First-principles data

At the r²SCAN level, an In atom (bonded to 5 O; 2.65 Å from the defect) at an O vacancy holding two H (charge 0; as two H on metals; the missing O was bonded to 1 Ga and 2 Zn; nearest metals Ga at 1.8 Å, Zn at 2.0 Å, Zn at 2.8 Å, In at 2.9 Å and Ga at 3.7 Å) in amorphous InGaZnO4 of low density (4.75 g/cm³) (remark: such values missed their lab check, which had only other elements; a learned potential made the glass) shows a quadrupole coupling constant C_Q of ¹¹⁵In of -155 MHz and a quadrupolar asymmetry of 0.86.